Task: estimate the r2SCAN meta-GGA result for MgRh2Pb (Fm-3m, No. 225).
Answer: enthalpy of formation -0.4 eV per atom